Calculated properties

Calculations on Ta3Nb5N12 (Pm) with r2SCAN+SOC (remark: doubtful: it includes the strain energy of another functional's geometry) yield a ΔHf of -1.17 eV atom⁻¹. With DFT (LDA), we obtain for the (10-10) surface plane of Ni5Al (No. 189) (14.9-Å-thick slab) an electronic DOS in a window of about ±0.2 eV centered on the Fermi energy of 1.542 states/eV per atom, a spin polarisation of the electronic states near the Fermi level of -44.54 % and a maximum local spin moment of 0.345 μ_B. With DFT-PBEsol, we obtain for Ca5Au4Ge (No. 123) an electronic DOS in a window of about ±0.2 eV centered on the Fermi energy of 0.568 states/eV per atom. With SevenNet-l3i5 (machine-learned potential), we obtain for Hf3Pt2PdZnIn2 (No. 38) a ΔHf of -0.76 eV atom⁻¹. Calculations on N(O) (site 1 of 3) in Cd2Mn3O8 (No. 12) (substituted fraction x = 1/16) with DFT (LDA) (remark: not the ground state) yield a net μ_spin per cell of 17 μ_B and a maximum local spin moment of 2.948 μ_B. Calculations on YTaGe (No. 129) with DFT-PBEsol yield an electronic DOS in a window of about ±0.4 eV centered on the Fermi energy of 0.747 states/eV per atom. With DSH, we obtain for cubic BaF2 a calculated width of the largest electronic gap close to EF of 12.27 eV and a calculated E_LUMO − E_HOMO of 12.27 eV. Experimentally, it has a band gap of 10.59 eV (fluorite, low temperature). With r2SCAN+D3(BJ), we obtain for V(Mg)^{×} in MgZrPdAg (No. 216) (32-atom simulation cell, with respect to the elemental phases) an E_f of 2.46 eV. With HSE06+D3(BJ), we obtain for N substituting for S (site 4 of 6) in ZrSn4S6Se4 (P3m1) (1 in 18) a substitutional energy of 3.36 eV. With MS-B86bl, we obtain for HfZr3Ti4N8 (No. 160) (remark: doubtful: it includes the strain energy of another functional's geometry) a ΔHf of -1.61 eV atom⁻¹. Calculations on Nb(Ti) in L12 TiPt3 (substituted fraction x = 1/8) with DFT-r2SCAN yield a substitutional energy of 1.34 eV. Calculations on V(N)^{×} (next to 3 Ge and 1 Si) in SnGe4SiN8 (No. 216) (28-atom simulation cell, with respect to the elemental phases) with DFT-HSE06 (remark: doubtful: it includes the strain energy of another functional's geometry) yield an E_f of 3.61 eV. Calculations on Cl substituting for Se in BaAg2SiSe2Te2 (C2) (1 in 8) with DFT-HSE06 yield a calculated width of the largest electronic gap close to EF of 1.184 eV and a calculated E_LUMO − E_HOMO of 0.000 eV. With DFT-PBEsol, we obtain for AuAg5 (No. 123) an average volume per atom of 16.7 Å³/atom. With BEEF-vdW, we obtain for the (0 0 1) surface plane of Ti5Se4 (No. 87) (5.1-Å-thick slab) (remark: doubtful: it includes the strain energy of another functional's geometry) a surface formation energy of 1.21 J m-2. Calculations on the (11-20) surface of ScInSe2 (R3m) (5.7 Å film) with r2SCAN+SOC yield an ionization energy of 4.97 eV. With DFT (LDA), we obtain for HfTiAl4 (F-43m) an electronic DOS in a window of about ±0.4 eV centered on the Fermi energy of 0.446 states/eV per atom. Calculations on the (1 1 0) surface plane of Nb3Cr (No. 225) (9.0-Å-thick slab) with DFT-r2SCAN yield an electronic DOS in a window of about ±0.2 eV centered on the Fermi energy of 1.115 states/eV per atom. With DFT-r2SCAN, we obtain for Na(Si) in Co2AlSi2 (No. 164) (16.7% Na substitution) an a of 3.962 Å, a unit cell dimension c of 4.675 Å, an average bond length at the dopant site (11 nearest neighbors) of 2.695 Å and a relative change in volume per atom of 5.615 %. With DFT-PBEsol, we obtain for the (110) surface of Zr5Fe4Co (P4/mmm) (8.8 Å film) a magnetization M of 0.12 Bohr magnetons per atom. With DFT-r2SCAN, we obtain for Br(S) in 1T-TiS2 (No. 164) (substituted fraction x = 1/18) (remark: doubtful: it includes the strain energy of another functional's geometry) a substitutional energy of -0.37 eV. With SevenNet-l3i5 (machine-learned potential), we obtain for Cd(Ti) in rock-salt TiC (No. 225) (substituted fraction x = 1/16) a substitutional energy of 6.33 eV. Calculations on a neutral Cu-on-Sn antisite in Sr2Cu4SnGe3 (P-4m2) (40-atom cell, from the pure elements) with DFT-r2SCAN yield an E_f of 0.55 eV. With DFT-HSE06, we obtain for the (11-20) surface plane of B2PSb (No. 160) (5.2-Å-thick slab) a work function φ of 5.58 eV.